Relaxed structures from a DFT study of an O vacancy near the interface of SiO2 on Si0.5Ge0.5(001) strained to Si

They can include metastable forms and reference structures, such as a clean host or a free molecule. Learned potentials proposed many of the starting structures, and made any amorphous part.

A reaction's end (Ge44H7O68Si89, charge +1), relaxed in r2SCAN:
208
Lattice="10.8886 0 0 0 10.8886 0 0.5626 0.159 30.5215" pbc="T T T"
O 2.866 8.161 0.115
O 8.382 2.672 0.241
Si 4.392 4.153 0.621
Si 1.69 7.091 0.575
Si 3.94 9.321 0.612
Si 1.328 1.243 0.696
Si 9.139 9.116 0.739
Si 7.284 1.551 0.758
Si 9.453 3.792 0.814
Si 7.506 7.357 0.757
Si 2.799 5.402 1.863
Ge 5.624 8.234 1.938
Ge 5.716 2.803 2.04
Si 8.32 5.499 1.987
Ge 0.14 8.238 1.956
Si 2.817 10.876 1.995
Si 8.279 10.828 2.114
Ge 0.115 2.646 2.156
Ge 4.21 6.767 3.303
Ge 4.222 1.386 3.358
Si 1.539 4.086 3.393
Ge 9.719 6.793 3.425
Si 1.496 9.553 3.426
Ge 9.631 1.274 3.546
Si 7.025 4.161 3.464
Si 6.883 9.555 3.484
Si 2.882 8.175 4.744
Si 2.894 2.764 4.79
Ge 5.563 5.434 4.829
Si 8.312 8.192 4.796
Si 8.328 2.765 4.85
Ge 0.177 5.397 4.853
Ge 0.151 10.813 4.924
Ge 5.537 10.897 4.875
Ge 1.556 1.379 6.229
Ge 6.974 1.393 6.25
Si 4.204 4.082 6.239
Ge 1.578 6.814 6.219
Ge 6.981 6.82 6.228
Si 4.161 9.506 6.225
Si 9.67 4.064 6.261
Si 9.621 9.485 6.273
Si 2.879 5.418 7.649
Si 8.307 5.403 7.628
Ge 0.159 8.169 7.647
Ge 5.583 8.207 7.643
Si 2.845 10.849 7.636
Ge 0.166 2.738 7.672
Ge 5.596 2.771 7.663
Si 8.299 10.862 7.651
Ge 4.193 1.352 9.022
Ge 9.661 6.761 9.038
Ge 9.644 1.342 9.079
Si 1.559 4.074 9.062
Si 6.995 4.088 9.074
Ge 4.213 6.8 9.077
Si 1.519 9.523 9.063
Si 6.96 9.541 9.062
Si 8.312 8.161 10.406
Si 2.898 2.735 10.457
Si 8.316 2.747 10.491
Ge 5.613 5.407 10.493
Ge 11.045 5.375 10.462
Si 2.862 8.202 10.472
Ge 11.031 10.835 10.498
Ge 5.563 10.884 10.458
Si 9.603 9.468 11.84
Ge 1.577 1.349 11.873
Ge 6.926 1.387 11.894
Si 4.232 4.053 11.889
Si 9.682 4.06 11.9
Ge 1.546 6.767 11.867
Ge 7.024 6.805 11.886
Si 4.186 9.565 11.873
Ge 10.959 8.099 13.24
Ge 5.608 8.241 13.217
Si 8.227 10.788 13.203
Ge 11.089 2.723 13.286
Si 2.923 5.4 13.274
Si 8.36 5.405 13.307
Si 2.88 10.876 13.344
Ge 5.567 2.766 13.402
Ge 9.626 1.232 14.516
Ge 4.293 6.839 14.635
Si 1.476 9.424 14.571
Si 1.613 4.069 14.684
Si 6.919 9.526 14.716
Si 7.043 4.12 14.751
Ge 9.64 6.768 14.809
Ge 4.182 1.366 14.871
Si 10.954 10.7 15.871
Si 8.386 2.63 15.982
Si 2.82 8.141 15.983
Ge 11.144 5.373 16.131
Ge 5.839 5.683 16.124
Si 8.251 8.221 16.151
Ge 5.624 10.853 16.25
Si 3.039 2.978 16.255
O 1.109 0.856 16.59
Si 10.091 3.585 17.258
Si 4.274 4.579 17.376
Si 1.876 6.55 17.415
Si 3.984 9.532 17.427
Si 9.468 9.736 17.401
Si 7.346 1.139 17.456
Si 0.815 1.982 17.716
O 2.307 2.638 17.745
Ge 6.936 7.118 17.86
O 3.132 5.632 17.963
O 8.452 10.914 17.965
H 3.071 10.465 18.148
H 9.681 3.957 18.626
O 5.089 3.994 18.667
O 10.074 8.959 18.735
O 6.858 1.993 18.765
O 1.22 7.193 18.783
O 11.214 1.177 19.038
Si 5.314 8.477 19.02
Si 6.384 3.392 19.416
O 7.622 4.449 19.509
O 9.689 6.411 19.51
Si 10.721 7.667 19.461
Si 8.103 6.004 19.683
O 5.984 9.844 19.739
Si 10.907 1.24 20.611
O 5.877 3.086 20.907
O 9.32 1.173 20.98
O 11.228 8.149 20.956
O 0.651 2.616 21.148
H 2.337 7.56 21.09
Si 5.652 10.429 21.216
O 4.635 0.784 21.282
O 7.865 6.346 21.274
Si 4.732 7.719 21.284
O 0.709 10.806 21.268
O 3.264 2.977 21.475
Si 4.718 2.341 21.732
O 3.044 7.18 21.66
O 1.597 4.943 21.902
Si 10.942 9.466 21.889
O 7.029 10.902 21.886
Si 1.787 3.307 22.041
O 4.915 9.175 21.991
O 9.342 9.67 22.031
Si 8.601 0.231 22.098
O 5.505 6.62 22.169
Si 6.998 6.108 22.623
Si 2.352 6.027 22.797
O 6.938 4.56 23.087
O 5.172 2.526 23.275
O 0.74 9.232 23.326
O 8.809 0.891 23.547
O 1.546 2.796 23.546
O 3.576 5.362 23.566
O 1.429 6.811 23.814
O 7.542 6.981 23.877
Si 6.204 3.492 24.075
H 2.007 3.178 24.301
Si 0.606 8.069 24.44
O 9.97 7.618 24.582
O 7.256 2.566 24.862
Si 8.131 1.205 24.978
O 5.35 4.354 25.149
Si 3.954 5.149 25.142
Si 8.525 7.208 25.16
O 7.195 10.83 25.407
O 2.735 4.253 25.735
O 4.079 6.598 25.81
O 1.222 8.528 25.835
O 9.349 1.457 26.004
O 8.68 5.822 25.993
O 8 8.409 26.117
O 5.464 8.847 26.203
H 2.716 10.537 26.208
Si 6.905 9.581 26.41
O 0.78 2.718 26.631
Si 4.561 7.692 26.913
Si 2.084 9.41 26.904
Si 10.18 2.26 27.131
Si 2.058 3.602 27.074
O 9.369 3.633 27.455
Si 8.98 5.213 27.474
O 3.238 8.418 27.503
O 3.172 2.668 27.769
O 5.331 4.191 27.9
O 6.944 10.197 27.91
O 1.658 4.814 28.049
O 5.42 6.87 28.019
O 1.091 9.973 28.044
O 10.217 6.056 28.13
O 5.407 1.476 28.237
O 7.63 5.397 28.334
O 10.377 1.215 28.358
Si 4.606 2.856 28.496
Si 6.043 5.484 28.601
Si 6.178 0.251 28.989
Si 0.599 5.556 29.024
Si 11.023 10.786 29.072
O 9.909 9.771 29.679
O 1.413 6.742 29.762
H 7.765 7.292 29.847
O 5.113 10.221 29.797
O 7.262 0.932 29.965
O 4.436 3.161 30.077
O 10.903 4.483 30.07
H 2.466 2.285 30.204
O 5.764 5.407 30.198
O 0.963 0.34 30.379

A reaction's end (Ge44H7O68Si89, charge +1), relaxed in r2SCAN:
208
Lattice="10.8886 0 0 0 10.8886 0 0.5626 0.159 30.5215" pbc="T T T"
O 2.873 8.164 0.116
O 8.388 2.675 0.233
Si 4.389 4.155 0.612
Si 1.698 7.094 0.578
Si 3.948 9.322 0.614
Si 1.338 1.236 0.694
Si 9.142 9.117 0.734
Si 7.289 1.554 0.752
Si 9.463 3.792 0.807
Si 7.509 7.358 0.752
Si 2.801 5.402 1.862
Ge 5.628 8.231 1.938
Ge 5.715 2.803 2.029
Si 8.325 5.499 1.978
Ge 0.141 8.238 1.953
Si 2.824 10.876 1.998
Ge 0.119 2.64 2.149
Si 8.279 10.829 2.109
Ge 4.211 6.766 3.303
Ge 4.226 1.388 3.357
Si 1.538 4.083 3.39
Ge 9.718 6.793 3.422
Si 1.496 9.553 3.424
Ge 9.631 1.273 3.542
Si 7.024 4.161 3.454
Si 6.884 9.556 3.482
Si 2.878 8.172 4.742
Si 2.891 2.763 4.788
Si 8.323 2.764 4.843
Ge 0.173 5.394 4.849
Ge 5.561 5.43 4.826
Si 8.309 8.19 4.793
Ge 0.147 10.811 4.921
Ge 5.535 10.895 4.874
Ge 1.551 1.378 6.226
Ge 6.97 1.392 6.247
Si 4.2 4.08 6.237
Ge 1.572 6.811 6.216
Ge 6.976 6.819 6.224
Si 4.156 9.504 6.223
Si 9.663 4.062 6.257
Si 9.616 9.483 6.271
Si 2.871 5.414 7.647
Si 8.299 5.399 7.625
Ge 0.15 8.164 7.645
Ge 5.575 8.202 7.641
Si 2.837 10.845 7.634
Si 8.291 10.859 7.649
Ge 0.158 2.734 7.669
Ge 5.588 2.766 7.661
Ge 4.183 1.348 9.021
Ge 9.65 6.757 9.037
Ge 9.634 1.339 9.077
Si 1.548 4.07 9.06
Si 6.984 4.085 9.071
Ge 4.202 6.796 9.075
Si 1.508 9.519 9.059
Si 6.95 9.538 9.06
Si 8.299 8.156 10.405
Si 2.885 2.73 10.455
Si 8.303 2.742 10.488
Ge 5.6 5.401 10.491
Ge 11.031 5.369 10.461
Si 2.848 8.197 10.47
Ge 11.019 10.829 10.496
Ge 5.549 10.877 10.456
Si 9.589 9.462 11.839
Ge 1.562 1.343 11.871
Ge 6.91 1.382 11.89
Si 4.216 4.048 11.889
Si 9.666 4.054 11.899
Ge 1.529 6.763 11.866
Ge 7.007 6.801 11.883
Si 4.168 9.559 11.872
Ge 10.944 8.093 13.242
Ge 5.585 8.231 13.217
Si 8.208 10.782 13.198
Ge 11.072 2.714 13.284
Si 2.904 5.394 13.273
Si 8.341 5.401 13.305
Si 2.861 10.869 13.344
Ge 5.549 2.758 13.4
Ge 9.605 1.224 14.513
Ge 4.266 6.834 14.639
Si 1.459 9.418 14.576
Si 1.592 4.062 14.682
Si 7.021 4.115 14.748
Si 6.895 9.522 14.708
Ge 9.62 6.759 14.808
Ge 4.162 1.359 14.871
Si 10.931 10.692 15.872
Si 8.366 2.625 15.975
Si 2.799 8.135 15.996
Ge 11.124 5.364 16.13
Ge 5.806 5.667 16.125
Si 8.227 8.22 16.139
Ge 5.599 10.841 16.249
Si 3.019 2.974 16.255
O 1.086 0.856 16.579
Si 10.068 3.575 17.257
Si 7.319 1.136 17.445
Si 4.239 4.577 17.391
Si 1.838 6.551 17.427
Si 3.964 9.525 17.444
Si 9.438 9.732 17.401
Si 0.795 1.973 17.714
O 2.286 2.629 17.744
Ge 6.895 7.12 17.838
O 3.096 5.63 17.968
O 8.426 10.916 17.957
H 3.051 10.467 18.152
H 9.645 3.946 18.622
O 5.047 3.995 18.692
O 10.015 8.945 18.732
O 6.822 1.992 18.751
O 1.151 7.197 18.764
O 11.208 1.16 19.033
Si 5.292 8.466 19.044
Si 6.348 3.38 19.42
O 7.579 4.445 19.523
O 9.64 6.386 19.491
Si 10.668 7.658 19.472
Si 8.058 6.003 19.64
O 5.98 9.825 19.756
Si 10.931 1.22 20.612
O 5.868 3.054 20.919
O 9.345 1.182 20.992
O 11.061 8.121 20.981
O 0.694 2.594 21.137
O 7.779 6.388 21.236
Si 5.688 10.393 21.247
O 4.647 0.733 21.345
Si 4.598 7.724 21.293
O 0.714 10.773 21.255
O 3.288 2.946 21.547
O 3.116 7.189 21.71
Si 4.735 2.295 21.769
O 1.639 4.938 21.9
Si 10.94 9.446 21.905
O 7.058 10.912 21.887
O 5.02 9.112 22.038
Si 8.62 0.273 22.13
Si 1.794 3.309 22.057
O 9.36 9.721 22.159
O 5.485 6.531 22.279
Si 7.099 6.074 22.649
Si 2.373 6.12 22.692
H 4.781 6.004 22.835
O 6.993 4.535 23.11
O 5.229 2.503 23.304
O 0.789 9.204 23.318
O 8.777 1.011 23.549
O 3.643 5.428 23.523
O 1.506 2.809 23.558
O 1.461 6.765 23.83
O 7.61 6.976 23.876
Si 6.23 3.481 24.115
H 1.921 3.227 24.318
Si 0.665 8.046 24.433
O 10.022 7.613 24.61
Si 8.139 1.231 25.011
O 7.253 2.594 24.973
O 5.351 4.397 25.123
Si 3.946 5.176 25.135
Si 8.581 7.215 25.181
O 7.22 10.832 25.403
O 2.721 4.285 25.698
O 4.08 6.62 25.803
O 1.28 8.515 25.829
O 9.368 1.448 26.028
O 8.697 5.821 26.003
O 8.027 8.415 26.119
O 5.492 8.844 26.187
H 2.734 10.552 26.219
Si 6.927 9.585 26.408
O 0.793 2.731 26.618
Si 4.582 7.704 26.913
Si 2.109 9.415 26.904
Si 10.204 2.262 27.143
Si 2.068 3.62 27.053
O 9.388 3.633 27.466
Si 8.999 5.212 27.485
O 3.273 8.439 27.516
O 3.197 2.689 27.722
O 5.361 4.189 27.885
O 6.951 10.199 27.907
O 1.675 4.824 28.038
O 5.443 6.867 28.003
O 1.099 9.963 28.038
O 10.234 6.06 28.132
O 5.408 1.474 28.232
O 7.649 5.398 28.344
O 10.418 1.225 28.37
Si 4.619 2.863 28.479
Si 6.061 5.483 28.597
Si 6.184 0.253 28.988
Si 0.617 5.558 29.024
Si 11.043 10.778 29.074
O 9.915 9.775 29.673
O 1.429 6.743 29.76
H 7.763 7.3 29.842
O 5.123 10.222 29.798
O 7.27 0.94 29.954
O 4.427 3.175 30.055
O 10.921 4.479 30.064
H 2.468 2.272 30.191
O 5.766 5.409 30.19
O 0.986 0.315 30.384

A reaction's end (Ge44H7O68Si89, charge +1), relaxed in r2SCAN:
208
Lattice="10.8886 0 0 0 10.8886 0 0.5626 0.159 30.5215" pbc="T T T"
O 2.876 8.158 0.124
O 8.386 2.67 0.238
Si 4.392 4.147 0.6
Si 1.7 7.088 0.578
Si 3.953 9.315 0.614
Si 1.338 1.228 0.688
Si 7.289 1.544 0.746
Si 9.146 9.109 0.733
Si 9.458 3.787 0.814
Si 7.51 7.351 0.754
Si 2.804 5.392 1.858
Ge 5.629 8.224 1.941
Ge 5.716 2.797 2.024
Si 8.321 5.493 1.985
Ge 0.144 8.231 1.955
Si 2.826 10.871 1.995
Ge 0.118 2.63 2.148
Si 8.28 10.821 2.107
Ge 4.21 6.758 3.301
Ge 4.226 1.384 3.354
Si 1.538 4.076 3.386
Ge 9.718 6.788 3.423
Si 1.497 9.549 3.423
Ge 9.629 1.266 3.541
Si 7.021 4.153 3.456
Si 6.885 9.55 3.481
Si 2.879 8.167 4.74
Si 2.891 2.758 4.785
Si 8.323 2.758 4.844
Ge 0.173 5.387 4.846
Ge 5.559 5.424 4.826
Si 8.309 8.185 4.793
Ge 0.146 10.805 4.921
Ge 5.534 10.891 4.87
Ge 1.551 1.373 6.223
Ge 6.968 1.386 6.246
Si 4.197 4.076 6.237
Ge 1.572 6.806 6.213
Ge 6.975 6.813 6.223
Si 4.156 9.501 6.221
Si 9.664 4.058 6.256
Si 9.614 9.479 6.272
Si 2.869 5.41 7.646
Si 8.3 5.396 7.624
Ge 0.15 8.16 7.642
Ge 5.575 8.199 7.639
Si 2.837 10.842 7.632
Si 8.287 10.854 7.649
Ge 0.159 2.731 7.668
Ge 5.587 2.762 7.658
Ge 4.181 1.347 9.019
Ge 9.65 6.756 9.035
Ge 9.632 1.336 9.073
Si 1.547 4.068 9.061
Si 6.984 4.082 9.069
Ge 4.2 6.795 9.073
Si 1.506 9.516 9.057
Si 6.946 9.533 9.063
Si 8.301 8.153 10.406
Si 2.886 2.73 10.456
Si 8.303 2.739 10.485
Ge 5.599 5.399 10.487
Ge 11.029 5.368 10.461
Si 2.844 8.194 10.468
Ge 11.015 10.827 10.491
Ge 5.541 10.874 10.458
Si 9.593 9.46 11.841
Ge 1.555 1.344 11.865
Ge 6.91 1.377 11.885
Si 4.22 4.049 11.889
Si 9.663 4.053 11.897
Ge 1.53 6.759 11.867
Ge 7.008 6.796 11.881
Si 4.155 9.56 11.875
Ge 10.944 8.088 13.246
Ge 5.584 8.232 13.204
Si 8.21 10.781 13.197
Ge 11.075 2.721 13.28
Si 2.908 5.395 13.275
Si 8.337 5.393 13.307
Si 2.834 10.865 13.347
Ge 5.552 2.753 13.395
Ge 9.607 1.23 14.507
Ge 4.272 6.844 14.634
Si 1.435 9.418 14.6
Si 1.59 4.069 14.685
Si 6.892 9.519 14.699
Si 7.021 4.105 14.754
Ge 9.617 6.754 14.808
Ge 4.139 1.367 14.851
Si 10.895 10.699 15.896
Si 8.397 2.635 15.985
Si 2.815 8.151 15.998
Ge 11.133 5.379 16.134
Ge 5.81 5.668 16.118
Si 8.212 8.207 16.134
Ge 5.584 10.855 16.212
Si 3.02 2.979 16.252
O 1.09 0.827 16.593
Si 10.103 3.579 17.265
Si 7.29 1.155 17.409
Si 4.239 4.586 17.384
Si 1.852 6.574 17.424
Si 9.387 9.724 17.419
Si 4 9.529 17.46
Si 0.812 1.961 17.716
O 2.307 2.607 17.742
Ge 6.929 7.078 17.864
O 3.106 5.646 17.968
O 8.258 10.819 18.032
H 3.091 10.454 18.195
H 9.702 3.922 18.64
O 6.78 1.966 18.74
O 5.057 3.997 18.67
O 1.173 7.267 18.738
O 9.978 8.951 18.744
O 11.187 1.16 19.026
Si 5.243 8.318 19.038
H 6.892 10.179 19.257
Si 6.361 3.39 19.396
O 7.625 4.413 19.428
O 9.692 6.372 19.416
Si 10.681 7.67 19.464
Si 8.13 5.953 19.67
O 6.12 9.819 19.757
Si 10.955 1.253 20.616
O 5.909 3.11 20.905
O 9.369 1.234 21.011
O 11.06 8.141 20.967
O 0.731 2.631 21.093
O 4.683 0.812 21.242
O 0.723 10.796 21.249
O 7.969 6.235 21.271
Si 5.701 10.477 21.295
Si 4.675 7.7 21.354
O 3.302 2.99 21.481
Si 4.749 2.373 21.739
O 3.162 7.225 21.685
O 1.662 5.002 21.812
Si 10.947 9.464 21.898
O 7.091 10.979 21.858
Si 1.818 3.387 22.01
O 4.987 9.203 21.956
Si 8.661 0.316 22.15
O 5.641 6.673 22.134
O 9.36 9.749 22.119
Si 7.077 6.094 22.624
Si 2.45 6.128 22.668
O 6.962 4.558 23.125
O 5.23 2.503 23.275
O 0.77 9.237 23.318
O 1.531 2.883 23.51
O 3.585 5.336 23.516
O 8.799 1.01 23.58
O 1.497 6.807 23.766
O 7.643 6.976 23.858
Si 6.206 3.505 24.113
H 1.926 3.321 24.273
Si 0.688 8.046 24.409
O 10.052 7.598 24.612
Si 8.122 1.241 25.029
O 7.232 2.591 24.954
Si 3.924 5.167 25.088
O 5.314 4.355 25.155
Si 8.598 7.207 25.16
O 7.211 10.83 25.401
O 2.705 4.287 25.719
O 4.071 6.612 25.773
O 1.304 8.527 25.805
O 8.709 5.821 26.005
O 9.341 1.455 26.058
O 8.049 8.415 26.101
O 5.504 8.824 26.175
H 2.748 10.563 26.233
Si 6.936 9.567 26.396
O 0.789 2.719 26.633
Si 4.58 7.681 26.883
Si 2.123 9.412 26.894
Si 2.069 3.611 27.058
Si 10.2 2.263 27.16
O 9.393 3.637 27.491
Si 9.002 5.217 27.486
O 3.284 8.432 27.503
O 3.196 2.676 27.733
O 5.383 4.162 27.895
O 6.957 10.181 27.901
O 5.432 6.845 27.985
O 1.105 9.951 28.032
O 1.674 4.8 28.066
O 10.237 6.063 28.143
O 5.407 1.453 28.233
O 7.654 5.406 28.349
O 10.417 1.216 28.383
Si 4.621 2.846 28.477
Si 6.062 5.473 28.586
Si 6.191 0.236 28.979
Si 0.617 5.553 29.03
Si 11.051 10.766 29.068
O 9.925 9.762 29.675
O 1.431 6.741 29.765
H 7.761 7.291 29.847
O 5.137 10.208 29.804
O 7.276 0.927 29.95
O 4.433 3.157 30.059
O 10.918 4.489 30.085
H 2.466 2.272 30.192
O 5.762 5.406 30.185
O 0.996 0.298 30.382

A reaction's end (Ge44H7O68Si89, charge +1), relaxed in r2SCAN:
208
Lattice="10.8886 0 0 0 10.8886 0 0.5626 0.159 30.5215" pbc="T T T"
O 2.868 8.156 0.131
O 8.383 2.665 0.247
Si 4.396 4.142 0.621
Si 1.696 7.082 0.583
Si 3.939 9.317 0.622
Si 1.323 1.236 0.7
Si 9.14 9.099 0.741
Si 7.287 1.54 0.758
Si 9.452 3.78 0.832
Si 7.502 7.346 0.754
Si 2.802 5.391 1.863
Ge 5.624 8.226 1.938
Ge 5.721 2.796 2.04
Si 8.315 5.493 1.989
Ge 0.141 8.228 1.958
Si 2.815 10.875 1.998
Si 8.282 10.817 2.112
Ge 0.111 2.631 2.168
Ge 4.208 6.762 3.3
Ge 4.221 1.386 3.354
Si 1.536 4.081 3.391
Ge 9.715 6.789 3.423
Si 1.492 9.55 3.423
Si 7.022 4.157 3.464
Si 6.881 9.55 3.479
Ge 9.624 1.263 3.55
Si 2.879 8.173 4.735
Si 2.892 2.763 4.784
Si 8.324 2.762 4.846
Ge 0.173 5.393 4.846
Ge 5.558 5.432 4.824
Si 8.309 8.189 4.789
Ge 0.147 10.807 4.922
Ge 5.534 10.895 4.865
Ge 1.551 1.38 6.218
Ge 6.966 1.393 6.24
Si 4.197 4.083 6.231
Ge 1.571 6.815 6.207
Ge 6.976 6.821 6.217
Si 4.155 9.508 6.213
Si 9.665 4.065 6.252
Si 9.614 9.484 6.266
Ge 5.589 2.773 7.649
Si 2.871 5.421 7.636
Si 8.302 5.406 7.614
Ge 0.152 8.168 7.634
Ge 5.579 8.211 7.627
Si 2.84 10.852 7.622
Si 8.291 10.865 7.637
Ge 0.163 2.74 7.659
Ge 4.183 1.36 9.007
Si 1.549 4.08 9.048
Ge 9.652 6.767 9.023
Si 1.511 9.527 9.042
Si 6.949 9.548 9.046
Ge 9.636 1.348 9.06
Si 6.987 4.093 9.056
Ge 4.205 6.807 9.056
Si 2.89 2.745 10.44
Ge 11.034 5.381 10.445
Si 2.855 8.209 10.447
Si 8.301 8.17 10.385
Ge 5.553 10.894 10.439
Si 8.31 2.754 10.468
Ge 5.605 5.415 10.469
Ge 11.025 10.842 10.473
Ge 1.562 1.361 11.848
Ge 1.539 6.777 11.839
Si 9.593 9.481 11.811
Si 4.17 9.577 11.847
Ge 6.917 1.4 11.869
Si 4.222 4.07 11.866
Si 9.668 4.067 11.88
Ge 7.012 6.814 11.859
Ge 10.952 8.111 13.2
Ge 5.59 8.25 13.182
Si 8.225 10.808 13.173
Ge 11.075 2.732 13.263
Si 2.908 5.411 13.252
Si 8.346 5.417 13.28
Si 2.861 10.888 13.315
Ge 5.567 2.791 13.371
Ge 9.609 1.254 14.501
Si 1.442 9.449 14.539
Ge 4.269 6.864 14.607
Si 1.596 4.077 14.659
Si 7.029 4.146 14.736
Si 6.914 9.532 14.664
Ge 4.156 1.403 14.821
Ge 9.647 6.771 14.764
Si 2.776 8.158 15.946
Si 10.933 10.725 15.859
Si 8.385 2.666 15.966
Ge 11.135 5.382 16.105
Ge 5.803 5.704 16.099
Si 8.274 8.242 16.077
Si 3.022 2.998 16.234
Ge 5.641 10.903 16.17
O 1.098 0.872 16.576
Si 10.091 3.599 17.256
Si 3.905 9.655 17.306
Si 7.335 1.178 17.427
Si 4.239 4.607 17.366
Si 1.836 6.579 17.405
Si 9.446 9.754 17.379
Si 0.811 1.986 17.72
O 2.304 2.645 17.726
Ge 6.971 7.128 17.787
O 3.098 5.663 17.935
O 8.408 10.921 17.93
H 3.069 10.59 18.104
H 9.67 3.978 18.617
O 6.811 2.007 18.734
O 5.04 4.004 18.652
O 1.14 7.226 18.729
Si 5.445 8.705 18.681
O 10.005 8.961 18.706
O 11.221 1.175 19.036
Si 6.342 3.408 19.395
O 7.576 4.474 19.431
O 9.627 6.409 19.457
Si 10.661 7.676 19.456
Si 8.06 6.012 19.682
O 5.967 9.819 19.744
H 4.792 7.583 20.13
Si 10.939 1.222 20.624
O 5.873 3.119 20.896
O 9.349 1.167 20.989
O 11.059 8.131 20.954
O 0.693 2.596 21.147
Si 5.663 10.423 21.232
O 4.674 0.797 21.266
O 7.804 6.319 21.264
O 0.723 10.768 21.251
O 3.279 2.971 21.509
Si 4.736 2.352 21.745
Si 4.582 7.667 21.674
O 7.063 10.874 21.845
O 1.602 4.957 21.888
O 3.057 7.238 21.922
Si 10.955 9.437 21.907
O 4.931 9.2 22.023
Si 8.62 0.255 22.127
Si 1.795 3.337 22.056
O 9.374 9.712 22.159
O 5.565 6.657 22.418
Si 7.063 6.092 22.697
Si 2.343 6.059 22.805
O 7.011 4.537 23.142
O 5.234 2.513 23.276
O 0.815 9.168 23.302
O 8.747 0.987 23.547
O 1.531 2.814 23.556
O 3.508 5.262 23.594
O 1.376 6.704 23.909
O 7.702 6.966 23.891
Si 6.224 3.49 24.119
H 1.968 3.222 24.312
Si 0.682 8.055 24.465
O 10.034 7.717 24.731
Si 8.115 1.208 25.014
O 7.224 2.561 24.972
Si 3.931 5.125 25.145
O 5.351 4.367 25.158
Si 8.602 7.211 25.224
O 7.216 10.796 25.414
O 2.75 4.215 25.789
O 4.058 6.584 25.81
O 1.365 8.583 25.808
O 9.351 1.433 26.025
O 8.738 5.804 26.023
O 7.99 8.369 26.182
O 5.466 8.826 26.189
H 2.816 10.589 26.334
Si 6.906 9.554 26.422
O 0.787 2.683 26.654
Si 4.57 7.667 26.908
Si 2.156 9.428 26.942
Si 10.187 2.231 27.15
Si 2.062 3.566 27.107
O 9.387 3.606 27.491
Si 8.999 5.185 27.502
O 3.282 8.409 27.552
O 3.163 2.624 27.814
O 5.326 4.164 27.91
O 6.934 10.174 27.921
O 5.444 6.842 28.001
O 1.66 4.777 28.085
O 1.113 9.946 28.065
O 5.417 1.46 28.243
O 10.221 6.034 28.177
O 7.637 5.359 28.346
O 10.382 1.185 28.376
Si 4.606 2.832 28.511
Si 6.049 5.457 28.595
Si 6.181 0.236 28.995
Si 0.611 5.535 29.051
Si 11.037 10.759 29.081
O 9.919 9.744 29.683
O 1.426 6.73 29.773
H 7.76 7.279 29.845
O 5.112 10.22 29.813
O 7.268 0.916 29.97
O 4.446 3.135 30.095
O 10.928 4.472 30.113
H 2.448 2.287 30.21
O 5.762 5.395 30.196
O 0.963 0.319 30.398
